amorphous InGaZnO4 with one O atom replaced by N, site: O, original bonds: O–Ga 1.89 Å, O–Ga 1.89 Å, O–In 2.20 Å
functional: r²SCAN
remark: a learned potential made the glass; not checked against measurements, and a related check on crystals missed; one site in one model
reaction energy of filling the O vacancy (negative if favourable) (from ½N2, charge 0 when empty and -1 when filled, Fermi level at the conduction band minimum): 0.12 eV
reaction energy of filling the O vacancy (negative if favourable) (from ½N2, charge +2 when empty and -1 when filled, Fermi level at the conduction band minimum): 1.37 eV